DFT results

We ran DFT-r2SCAN on AlAsO4 (I-4) and found that its largest longitudinal e is 0.19 C/m², its largest longitudinal d is 4.9 pC/N, its largest shear d is 14.3 pC/N, its size of hydrostatic d is 0.0 pC/N, its largest longitudinal g is 130 mV m/N and its largest thickness coupling k2 is 1.9 %.
We ran DFT-r2SCAN on AgHgPS4 (Pc) and found that its largest longitudinal e is 0.45 C/m², its largest longitudinal d is 10.9 pC/N, its largest shear d is 22.5 pC/N, its size of hydrostatic d is 2.5 pC/N, its largest longitudinal g is 89.1 mV m/N and its largest thickness coupling k2 is 2.6 %.
We ran DFT-r2SCAN on Cu2MgSiSe2S2 (C2) and found that its largest longitudinal e is 0.21 C/m², its largest longitudinal d is 2.6 pC/N, its largest shear d is 5.9 pC/N, its size of hydrostatic d is 0.1 pC/N, its largest longitudinal g is 33.8 mV m/N and its largest thickness coupling k2 is 0.4 %.
We ran DFT-r2SCAN on cubic ZrRhAs (F-43m) and found that its largest longitudinal e is 0.12 C/m², its largest longitudinal d is 0.8 pC/N, its largest shear d is 1.3 pC/N, its size of hydrostatic d is 0.0 pC/N, its largest longitudinal g is 4.1 mV m/N and its largest thickness coupling k2 is 0.0 %.
We ran r2SCAN and PBEsol+U on triclinic YZr4O9 (P1) and found that its largest longitudinal e is 1.62 C/m², its largest longitudinal d is 15.2 pC/N, its largest shear d is 20.0 pC/N, its size of hydrostatic d is 5.0 pC/N, its largest longitudinal g is 68.5 mV m/N and its largest thickness coupling k2 is 5.5 %.
We ran r2SCAN+U and HSE06 on tetragonal MnCrAsO6 (P42nm) and found that its largest longitudinal e is 0.16 C/m², its largest longitudinal d is 0.5 pC/N, its largest shear d is 1.0 pC/N, its size of hydrostatic d is 0.4 pC/N, its largest longitudinal g is 4.1 mV m/N and its largest thickness coupling k2 is 0.1 %.
When orthorhombic YBO2Te (Cmc21) is calculated with DFT-r2SCAN, the largest longitudinal e is 0.07 C/m², the largest longitudinal d is 0.3 pC/N, the largest shear d is 1.2 pC/N, the size of hydrostatic d is 0.8 pC/N, the largest longitudinal g is 3.5 mV m/N and the largest thickness coupling k2 is 0.0 %.
We ran r2SCAN+rVV10 and r2SCAN on SrSe3 (P-421m) and found that its largest longitudinal e is 0.25 C/m², its largest longitudinal d is 4.6 pC/N, its largest shear d is 9.6 pC/N, its size of hydrostatic d is 0.0 pC/N, its largest longitudinal g is 31.6 mV m/N and its largest thickness coupling k2 is 0.5 %.
When Na2PdSe2 (Cmc21) is calculated with DFT-r2SCAN, the largest longitudinal e is 0.08 C/m², the largest longitudinal d is 5.6 pC/N, the largest shear d is 13.4 pC/N, the size of hydrostatic d is 0.6 pC/N, the largest longitudinal g is 41.7 mV m/N and the largest thickness coupling k2 is 0.1 %.
When CuFeV4O12 (C2) is calculated with r2SCAN+U and HSE06, the largest longitudinal e is 0.23 C/m², the largest longitudinal d is 4.4 pC/N, the largest shear d is 5.8 pC/N, the size of hydrostatic d is 0.8 pC/N, the largest longitudinal g is 44.3 mV m/N and the largest thickness coupling k2 is 0.6 %.
When orthorhombic ZrTiO4 (P21212) is calculated with DFT-r2SCAN, the largest longitudinal e is 0.01 C/m², the largest longitudinal d is 0.6 pC/N, the largest shear d is 6.1 pC/N, the size of hydrostatic d is 0.0 pC/N, the largest longitudinal g is 1.0 mV m/N and the largest thickness coupling k2 is 0.0 %.
When monoclinic ZnFeO(PO4) (Cc) is calculated with r2SCAN+U and HSE06, the largest longitudinal e is 2.63 C/m², the largest longitudinal d is 18.1 pC/N, the largest shear d is 18.4 pC/N, the size of hydrostatic d is 10.6 pC/N, the largest longitudinal g is 70.1 mV m/N and the largest thickness coupling k2 is 14.6 %.
When cubic Th3As4 (I-43d) is calculated with r2SCAN+rVV10 and r2SCAN, the largest longitudinal e is 0.47 C/m², the largest longitudinal d is 4.3 pC/N, the largest shear d is 7.5 pC/N, the size of hydrostatic d is 0.0 pC/N, the largest longitudinal g is 14.4 mV m/N and the largest thickness coupling k2 is 0.4 %.
We ran r2SCAN+U and HSE06 on monoclinic LaMgMnSnO6 (Pc) and found that its largest longitudinal e is 1.20 C/m², its largest longitudinal d is 8.2 pC/N, its largest shear d is 13.0 pC/N, its size of hydrostatic d is 4.4 pC/N, its largest longitudinal g is 46.0 mV m/N and its largest thickness coupling k2 is 4.5 %.
When orthorhombic Sr2ZnHfS5 (Cmc21) is calculated with DFT-r2SCAN, the largest longitudinal e is 0.53 C/m², the largest longitudinal d is 8.6 pC/N, the largest shear d is 8.0 pC/N, the size of hydrostatic d is 6.8 pC/N, the largest longitudinal g is 57.9 mV m/N and the largest thickness coupling k2 is 2.8 %.
When cubic NaBaIrH6 (F-43m) is calculated with DFT-r2SCAN, the largest longitudinal e is 0.57 C/m², the largest longitudinal d is 22.5 pC/N, the largest shear d is 39.0 pC/N, the size of hydrostatic d is 0.0 pC/N, the largest longitudinal g is 222 mV m/N and the largest thickness coupling k2 is 7.0 %.
We ran r2SCAN+rVV10 and r2SCAN on monoclinic In2Se3 (Cc) and found that its largest longitudinal e is 0.31 C/m², its largest longitudinal d is 7.1 pC/N, its largest shear d is 12.6 pC/N, its size of hydrostatic d is 0.7 pC/N, its largest longitudinal g is 79.6 mV m/N and its largest thickness coupling k2 is 1.9 %.
We ran DFT-r2SCAN on monoclinic CaMg2Al2N4 (Cm) and found that its largest longitudinal e is 1.23 C/m², its largest longitudinal d is 9.4 pC/N, its largest shear d is 23.5 pC/N, its size of hydrostatic d is 2.0 pC/N, its largest longitudinal g is 57.3 mV m/N and its largest thickness coupling k2 is 4.1 %.
We ran r2SCAN and HSE06 on Mg2InIrO6 (R3) and found that its largest longitudinal e is 0.41 C/m², its largest longitudinal d is 2.9 pC/N, its largest shear d is 6.0 pC/N, its size of hydrostatic d is 1.3 pC/N, its largest longitudinal g is 23.8 mV m/N and its largest thickness coupling k2 is 0.5 %.
When orthorhombic Ba2MgP2 (Cmc21) is calculated with r2SCAN+rVV10 and r2SCAN, the largest longitudinal e is 0.36 C/m², the largest longitudinal d is 11.0 pC/N, the largest shear d is 20.2 pC/N, the size of hydrostatic d is 0.3 pC/N, the largest longitudinal g is 76.3 mV m/N and the largest thickness coupling k2 is 1.5 %.
When orthorhombic Ca3In2O6 (Pmc21) is calculated with DFT-r2SCAN, the largest longitudinal e is 0.98 C/m², the largest longitudinal d is 6.8 pC/N, the largest shear d is 6.9 pC/N, the size of hydrostatic d is 4.5 pC/N, the largest longitudinal g is 38.9 mV m/N and the largest thickness coupling k2 is 3.2 %.
We ran r2SCAN+rVV10 and r2SCAN on tetragonal CuInSiTe4 (I-4) and found that its largest longitudinal e is 0.15 C/m², its largest longitudinal d is 3.4 pC/N, its largest shear d is 10.9 pC/N, its size of hydrostatic d is 0.0 pC/N, its largest longitudinal g is 32.3 mV m/N and its largest thickness coupling k2 is 0.3 %.
When rhombohedral Mg2TeS (R3m) is calculated with r2SCAN+rVV10 and r2SCAN, the largest longitudinal e is 0.32 C/m², the largest longitudinal d is 5.6 pC/N, the largest shear d is 8.6 pC/N, the size of hydrostatic d is 1.1 pC/N, the largest longitudinal g is 86.8 mV m/N and the largest thickness coupling k2 is 2.0 %.
We ran DFT-r2SCAN on rhombohedral BaAl2O(BO3)2 (R32) and found that its largest longitudinal e is 0.29 C/m², its largest longitudinal d is 2.7 pC/N, its largest shear d is 12.3 pC/N, its size of hydrostatic d is 0.0 pC/N, its largest longitudinal g is 47.2 mV m/N and its largest thickness coupling k2 is 0.8 %.